DFT results

Q: What does DFT (r2SCAN) give for CsYMo2O8 in P-3m1?
A: The net spin moment is 0.00 μ_B/atom.

Q: What does r2SCAN+rVV10 give for ZrAg2Cl6 in P-31m?
A: The net spin moment is 0.00 μ_B/atom.